Formula, System, Theory, Result
gaseous Mo(acac)3, acac: acetylacetonato, PBE0-D3(BJ), permanent electric dipole moment 0.03 D; HOMO energy level -4.91 eV; calculated frontier orbital energy gap 3.21 eV; zero-point vibrational energy 890.7 kJ/mol; standard molar entropy at 298 K 716 J/(mol K); harmonic frequency of the mode with the highest IR intensity 1623 1/cm
gaseous RhI3, -, PBE0-D3(BJ), permanent electric dipole moment 1.09 D; HOMO energy level -7.19 eV; calculated frontier orbital energy gap 2.91 eV; zero-point vibrational energy 5.4 kJ/mol; standard molar entropy at 298 K 381 J/(mol K); harmonic frequency of the mode with the highest IR intensity 256 1/cm
gaseous GaH2(iBu), -, PBE0-D3(BJ), permanent electric dipole moment 0.98 D; HOMO energy level -7.46 eV; calculated frontier orbital energy gap 6.14 eV; zero-point vibrational energy 352.4 kJ/mol; standard molar entropy at 298 K 363 J/(mol K); harmonic frequency of the mode with the highest IR intensity 1951 1/cm
gaseous Ru(PhEt)(chd), "name: (1,3-cyclohexadiene)(ethylbenzene)ruthenium", ωB97M-V without VV10//ωB97X-D3(BJ), net dipole moment 2.25 D
gaseous Rh(SiClF2)(CO)2, -, ωB97X-D3(BJ), net dipole moment 4.35 D
gaseous CH2ICHO, -, PBE0-D3(BJ), molecular dipole 2.28 D; HOMO energy level -7.66 eV; calculated HOMO-LUMO gap (E_LUMO − E_HOMO) 5.70 eV; ZPE 122.3 kJ/mol; standard molar entropy at 298 K 317 J/(mol K)
single gas-phase pair of neutral Cr and Ag atoms, "lowest state found, a positive value means Ag is the positive end of the dipole", scalar-relativistic r2SCAN, dipole moment at R = 2 Å -1.57 D; dipole moment at R = 2.2 Å -1.60 D; dipole moment at R = 2.4 Å -1.65 D
gaseous Ir(CH3)(CO)3, -, ωB97X-D3(BJ), net dipole moment 0.14 D
gaseous NbOF2, name: difluorooxoniobium, ωB97M-V without VV10//ωB97X-D3(BJ), net dipole moment 1.69 D
gaseous [La(OSiMe3)3]2, -, PBE0-D3(BJ), permanent electric dipole moment 0.09 D; HOMO energy level -7.36 eV; calculated frontier orbital energy gap 6.58 eV; zero-point vibrational energy 1807.2 kJ/mol; standard molar entropy at 298 K 1344 J/(mol K); harmonic frequency of the mode with the highest IR intensity 936 1/cm
single gas-phase pair of neutral Sb and Re atoms, "lowest state found, a positive value means Re is the positive end of the dipole", scalar-relativistic r2SCAN, dipole moment at R = 0.9 Å -1.10 D; dipole moment at R = 1 Å -0.60 D; dipole moment at R = 1.1 Å -0.33 D; dipole moment at R = 1.2 Å -0.25 D; dipole moment at R = 1.3 Å -0.36 D; dipole moment at R = 1.4 Å -0.69 D
gaseous Se(NCO)2, name: bis(isocyanato)selenium, ωB97M-V without VV10//ωB97X-D3(BJ), net dipole moment 1.82 D
gaseous BCpCl2, -, PBE0-D3(BJ), permanent electric dipole moment 1.40 D; HOMO energy level -6.75 eV; calculated frontier orbital energy gap 5.21 eV; zero-point vibrational energy 236.7 kJ/mol; standard molar entropy at 298 K 372 J/(mol K); harmonic frequency of the mode with the highest IR intensity 768 1/cm
gaseous C2H6, -, PBE0-D3(BJ), molecular dipole 0.00 D; HOMO energy level -9.56 eV; calculated HOMO-LUMO gap (E_LUMO − E_HOMO) 9.49 eV; ZPE 196.1 kJ/mol; standard molar entropy at 298 K 228 J/(mol K)
gaseous Hf(OSiH3)(CH3)Cp2, -, ωB97X-D3(BJ), net dipole moment 2.39 D
single gas-phase pair of neutral Cd and I atoms, "lowest state found, a positive value means I is the positive end of the dipole", scalar-relativistic r2SCAN, dipole moment at R = 0.35 Å -1.07 D; dipole moment at R = 0.4 Å -1.23 D; dipole moment at R = 0.45 Å -1.03 D; dipole moment at R = 0.5 Å -0.40 D; dipole moment at R = 0.6 Å -2.41 D; dipole moment at R = 0.7 Å 1.58 D
gaseous Ru(C4H6)(CO)3, name: (butadiene)tricarbonylruthenium, ωB97M-V without VV10//ωB97X-D3(BJ), net dipole moment 1.88 D
an isolated pair of neutral Zr and La atoms, "lowest electronic state found, positive if the La end is positive", scalar-relativistic r2SCAN, dipole moment at R = 0.8 Å 1.79 D; dipole moment at R = 0.9 Å 3.35 D; dipole moment at R = 1 Å 3.97 D; dipole moment at R = 1.1 Å 3.35 D; dipole moment at R = 1.2 Å 1.02 D; dipole moment at R = 1.3 Å 0.57 D
an isolated pair of neutral Hf and Bi atoms, "lowest electronic state found, positive if the Bi end is positive", scalar-relativistic r2SCAN, dipole moment at R = 0.45 Å -2.77 D; dipole moment at R = 0.5 Å -2.39 D; dipole moment at R = 0.6 Å -5.77 D; dipole moment at R = 0.7 Å -5.50 D; dipole moment at R = 0.8 Å -4.87 D; dipole moment at R = 0.9 Å -4.74 D
single gas-phase pair of neutral Sr and La atoms, "lowest state found, a positive value means La is the positive end of the dipole", scalar-relativistic r2SCAN, dipole moment at R = 1.4 Å 0.84 D; dipole moment at R = 1.5 Å 0.91 D; dipole moment at R = 1.6 Å 0.81 D; dipole moment at R = 1.8 Å 0.00 D; dipole moment at R = 2 Å -0.56 D; dipole moment at R = 2.2 Å -0.45 D
single gas-phase pair of neutral Mg and Pt atoms, "lowest state found, a positive value means Pt is the positive end of the dipole", scalar-relativistic r2SCAN, dipole moment at R = 0.6 Å 0.58 D; dipole moment at R = 0.7 Å -0.79 D; dipole moment at R = 0.8 Å -0.61 D; dipole moment at R = 0.9 Å 1.87 D; dipole moment at R = 1 Å 2.38 D; dipole moment at R = 1.1 Å -2.20 D
gaseous Al(MeCp)Me, name: methyl(methylcyclopentadienyl)aluminium, ωB97M-V without VV10//ωB97X-D3(BJ), net dipole moment 1.20 D
single gas-phase pair of neutral He and F atoms, "lowest state found, a positive value means F is the positive end of the dipole", scalar-relativistic r2SCAN, dipole moment at R = 0.05 Å 0.33 D; dipole moment at R = 0.07 Å 0.74 D; dipole moment at R = 0.1 Å 1.64 D; dipole moment at R = 0.125 Å 2.41 D; dipole moment at R = 0.15 Å 2.99 D; dipole moment at R = 0.2 Å 3.46 D
gaseous Ti(C5H5)2Cl2, "from the crystal with space group P-1, 4 formula units per primitive cell, hypothetical packing copied from the Zr analogue", rev-vdW-DF2, permanent electric dipole moment (μ) 4.73 D; harmonic frequency of the softest vibrational mode 27 1/cm; average Ti–Cl bond length 2.329 Å; average Ti–C bond length 2.404 Å
gaseous Ta(NEt)Me3, -, PBE0-D3(BJ), permanent electric dipole moment 0.41 D; HOMO energy level -6.90 eV; calculated frontier orbital energy gap 6.15 eV; zero-point vibrational energy 456.4 kJ/mol; standard molar entropy at 298 K 490 J/(mol K); harmonic frequency of the mode with the highest IR intensity 1380 1/cm
gaseous MnCl(CO)2, name: dicarbonylchloromanganese, ωB97M-V without VV10//ωB97X-D3(BJ), net dipole moment 4.06 D
gaseous RuO3F, name: fluorotrioxoruthenium, ωB97M-V without VV10//ωB97X-D3(BJ), net dipole moment 0.91 D
gaseous PHMe, name: hydrido(methyl)phosphorus, ωB97M-V without VV10//ωB97X-D3(BJ), net dipole moment 1.25 D
single gas-phase pair of neutral Ar and Lu atoms, "lowest state found, a positive value means Lu is the positive end of the dipole", scalar-relativistic r2SCAN, dipole moment at R = 3.5 Å -0.69 D
gaseous Zn(tfac)2, tfac: trifluoroacetylacetonato, PBE0-D3(BJ), permanent electric dipole moment 4.16 D; HOMO energy level -7.52 eV; calculated frontier orbital energy gap 5.27 eV; zero-point vibrational energy 473.4 kJ/mol; standard molar entropy at 298 K 651 J/(mol K); harmonic frequency of the mode with the highest IR intensity 1674 1/cm
gaseous CoO, name: cobalt monoxide, ωB97M-V without VV10//ωB97X-D3(BJ), net dipole moment 5.15 D
gaseous CH2FCH2, name: 2-fluoroethyl radical, ωB97M-V without VV10//ωB97X-D3(BJ), net dipole moment 1.92 D